DFT results

Compound  Space group  System  Functional  Remark  Interaction energy of the pair (negative for attraction) [eV]
Ga12Al6O2N13As3  P3  pair in the far arrangement  HSEsol  doubtful: it includes the strain energy of another functional's geometry  -2.909
NbGa5Se9  P1  near configuration  SCAN+rVV10  doubtful: it includes the strain energy of another functional's geometry  -0.673
Fe25Ir2  I4/mmm  middle pair  HISS  doubtful: it includes the strain energy of another functional's geometry  48.87
Zr10Mo10B2C13  P1  far pair  r2SCAN  doubtful: the cells may differ in a second way, such as a distortion that only some of them made, so their differences needn't come from the stated change  0.302
SnPt7Al4  Cm  near configuration  OFR2  doubtful: it includes the strain energy of another functional's geometry  0.880
Sn2Si6C2Ge5P  P1  near configuration  r2SCAN  doubtful  0.181
K8CaSe9  Cm  far pair  PBEsol  doubtful  0.105
Nb8FeS9  R3m  pair in the far arrangement  r2SCAN  doubtful: the cells may be in different spin or electronic states, so their differences needn't come from the stated change  -0.680
Mg2Zr4In9Pb  Cm  intermediate pair configuration  PET-OMAD-S (machine-learned potential)  -  -0.028
W8Ge2GaSi13  I4mm  close pair  optB88-vdW  doubtful: it includes the strain energy of another functional's geometry  0.139
Sr2TaNb4CO8  Imma  close pair  optB88-vdW  doubtful: it includes the strain energy of another functional's geometry  1.177
Hf4Zn5GaAl6  Cm  near configuration  PBEsol  doubtful  0.037
Y3CuSnSeS6  P1  close pair  r2SCAN  -  -0.148
Cd9Hg6Te2Se13  Cm  pair in the far arrangement  PBEsol  -  -0.126
Zn4Ge4SiAs7  P1  intermediate pair configuration  r2SCAN+D3(BJ)-ATM+SOC  doubtful: it includes the strain energy of another functional's geometry  0.038
Mg11AuZn2Ga2  P1  pair in the far arrangement  r2SCAN  doubtful: the cell, or its vacuum, may be too small for this result  -0.116